With r2SCAN meta-GGA, we obtain for Sr substituting for Ba in BaAu2In (space group R-3m) (1 in 8) a lattice parameter a of 4.787 Å, a c-axis lattice parameter of 16.67 Å, a ⟨dNN⟩ (dopant site, 14-fold coordination) of 3.632 Å and a change in cell volume per atom of -1.008 %.
Calculations on a P dopant on a Se site (P_Se) (site 2 of 3) in Zn₅HgSe₃Te₃ (space group P3m1) (1 out of 12) with r2SCAN meta-GGA yield a lattice parameter a of 4.200 Å, a c-axis lattice parameter of 20.86 Å, a ⟨dNN⟩ (dopant site, 4-fold coordination) of 2.338 Å and a change in cell volume per atom of -0.583 %.
Calculations on Pd₂CaPAs (space group I4mm) with r2SCAN meta-GGA yield a lattice parameter a of 4.212 Å, a c-axis lattice parameter of 10.01 Å, a theoretical density of 6.711 g/cm3, a mean nearest-neighbour distance of 2.533 Å and a shortest interatomic distance of 2.317 Å.
With r2SCAN meta-GGA, we obtain for Ca3LaPt8 (space group P3m1) a lattice parameter a of 5.439 Å and a c-axis lattice parameter of 8.962 Å.
With r2SCAN meta-GGA, we obtain for a Ge dopant on a P site (Ge_P) (next to 3 P and 1 Ru) in α-RuP₄ (space group P2₁/c) (1 out of 24) a lattice parameter a of 4.703 Å, a unit cell dimension b of 4.704 Å, a c-axis lattice parameter of 7.161 Å, a ⟨dNN⟩ (dopant site, 4-fold coordination) of 2.360 Å and a change in cell volume per atom of 0.841 %.
Calculations on Bi2Te2Se (space group P21/m) with HSE06 hybrid DFT yield a lattice parameter a of 6.425 Å, a unit cell dimension b of 4.358 Å, a c-axis lattice parameter of 12.24 Å, a theoretical density of 7.416 g/cm3, a mean nearest-neighbour distance of 2.887 Å and an angle β between the conventional lattice vectors a and c of 100.8 degrees. Measurements on Bi2Te2Se (kawazulite, R-3m) find a density of 7.5 g/cm³.
With r2SCAN meta-GGA, we obtain for an In dopant on a Pd site (In_Pd) in Zn₂Pd₃Hf₃ (space group P6₃/mcm) (1 out of 12) a lattice parameter a of 7.901 Å, a c-axis lattice parameter of 5.186 Å, a ⟨dNN⟩ (dopant site, 11-fold coordination) of 2.888 Å and a change in cell volume per atom of 1.218 %.
With DFT (PBEsol), we obtain for Sn substituting for Ge (3-fold site) in LaPtGe2 (space group P21/m) (1 in 16) a lattice parameter a of 4.373 Å, a unit cell dimension b of 4.431 Å, a c-axis lattice parameter of 8.912 Å, a ⟨dNN⟩ (dopant site, 3-fold coordination) of 2.627 Å and a change in cell volume per atom of 1.302 %.
Calculations on a vanadium dopant on a Si site in Hf₂GeSiO₈ (space group Cmm2) (1 out of 4) with r2SCAN meta-GGA yield a lattice parameter a of 6.461 Å, a unit cell dimension b of 6.487 Å, a c-axis lattice parameter of 6.073 Å, a ⟨dNN⟩ (dopant site, 6-fold coordination) of 1.938 Å and a change in cell volume per atom of 1.299 %.
Calculations on a Pb dopant on a Ga site (Pb_Ga) (next to 3 As and 1 P) in Ga₇P₄As₃ (space group Imm2) (1 out of 14) with r2SCAN meta-GGA yield a lattice parameter a of 3.942 Å, a unit cell dimension b of 28.00 Å, a c-axis lattice parameter of 5.569 Å, a ⟨dNN⟩ (dopant site, 4-fold coordination) of 2.724 Å and a change in cell volume per atom of 3.174 %.
Calculations on a Pt dopant on a Mg site (Pt_Mg) in CaTi2O4-type Al₂MgO₄ (1 out of 6) with HSE06 hybrid DFT yield a lattice parameter a of 2.782 Å, a unit cell dimension b of 9.192 Å, a c-axis lattice parameter of 9.506 Å, a ⟨dNN⟩ (dopant site, 6-fold coordination) of 2.229 Å and a change in cell volume per atom of 2.307 %.
With r2SCAN meta-GGA, we obtain for Pd₅YTe (space group P4/mmm) a lattice parameter a of 4.179 Å and a c-axis lattice parameter of 7.345 Å.
Calculations on Ba substituting for La (site 1 of 2) in MgLa3In12 (space group P4/mmm) (1 in 6) with r2SCAN meta-GGA yield a lattice parameter a of 4.791 Å, a c-axis lattice parameter of 18.66 Å, a ⟨dNN⟩ (dopant site, 12-fold coordination) of 3.445 Å and a change in cell volume per atom of 1.577 %.
Calculations on TlNaSbCl₆ (space group P312) with r2SCAN meta-GGA yield a lattice parameter a of 6.930 Å and a c-axis lattice parameter of 6.705 Å.
With r2SCAN meta-GGA, we obtain for a Mg dopant on an Ag site (Mg_Ag) (12-fold site) in Zn₄Ag₈La (space group I4/mmm) (12.5% Mg-doped) a lattice parameter a of 9.450 Å, a c-axis lattice parameter of 5.208 Å, a ⟨dNN⟩ (dopant site, 12-fold coordination) of 2.937 Å and a change in cell volume per atom of 0.851 %.
With r2SCAN meta-GGA, we obtain for a Ga dopant on a Sn site (Ga_Sn) (next to 1 Si and 3 Sn) in Si₇Ge₃Sn₄ (space group P1) (1 out of 8) a lattice parameter a of 4.004 Å, a unit cell dimension b of 5.781 Å, a c-axis lattice parameter of 14.88 Å, a ⟨dNN⟩ (dopant site, 4-fold coordination) of 2.565 Å and a change in cell volume per atom of -1.730 %.
Calculations on Sc₄PS₄ (space group I4/m) with r2SCAN meta-GGA yield a lattice parameter a of 8.273 Å, a c-axis lattice parameter of 5.224 Å, a theoretical density of 3.149 g/cm3, a mean nearest-neighbour distance of 2.555 Å and a shortest interatomic distance of 2.534 Å.
Calculations on an O dopant on a N site (O_N) (site 3 of 4) in W₃Ta₃C₂N₄ (space group P3m1) (1 out of 16) with r2SCAN meta-GGA yield a lattice parameter a of 2.922 Å, a c-axis lattice parameter of 17.17 Å, a ⟨dNN⟩ (dopant site, 6-fold coordination) of 2.245 Å and a change in cell volume per atom of 0.213 %.
With r2SCAN meta-GGA, we obtain for Sc6InGa (space group P4/mmm) a lattice parameter a of 4.457 Å and a c-axis lattice parameter of 8.885 Å.
Calculations on a Ga dopant on a Sn site (Ga_Sn) in SnZr₅Ge₂ (space group Fmmm) (1 out of 4) with r2SCAN meta-GGA yield a lattice parameter a of 10.18 Å, a unit cell dimension b of 10.18 Å, a c-axis lattice parameter of 12.71 Å, a ⟨dNN⟩ (dopant site, 10-fold coordination) of 2.991 Å and a change in cell volume per atom of -0.942 %.
With r2SCAN meta-GGA, we obtain for a Tl dopant on an In site (Tl_In) (next to 1 P and 3 S) in In₅P₃S₃ (space group Pm) (1 out of 15) a lattice parameter a of 4.109 Å, a unit cell dimension b of 12.30 Å, a c-axis lattice parameter of 5.848 Å, a ⟨dNN⟩ (dopant site, 4-fold coordination) of 2.587 Å and a change in cell volume per atom of 0.420 %.
With r2SCAN meta-GGA, we obtain for a W dopant on a Zr site (W_Zr) (site 1 of 4) in MoZr₄HfN₆ (space group P3m1) (1 out of 16) a lattice parameter a of 3.125 Å, a c-axis lattice parameter of 16.42 Å, a ⟨dNN⟩ (dopant site, 6-fold coordination) of 2.175 Å and a change in cell volume per atom of -0.267 %.
Calculations on Al substituting for Pd in PdNiGe (space group P4/nmm) (1 in 8) with r2SCAN meta-GGA yield a lattice parameter a of 3.680 Å, a c-axis lattice parameter of 6.073 Å, a ⟨dNN⟩ (dopant site, 13-fold coordination) of 2.862 Å and a change in cell volume per atom of 1.575 %.
Calculations on a Zr dopant on a La site (Zr_La) in AuLaS₂ (space group Pbcm) (1 out of 8) with r2SCAN meta-GGA yield a lattice parameter a of 6.242 Å, a unit cell dimension b of 7.308 Å, a c-axis lattice parameter of 7.866 Å, a ⟨dNN⟩ (dopant site, 11-fold coordination) of 3.063 Å and a change in cell volume per atom of -2.715 %.